Calculated properties

scheelite-type potassium pertechnetate | r2SCAN | ρ: 3.31 g/cc | formation energy with respect to competing phases: -157 meV/atom | E_coh per atom: 4.93 eV atom⁻¹
FeIr4Al3 (Im-3m) | r2SCAN | formation energy: -0.83 eV atom⁻¹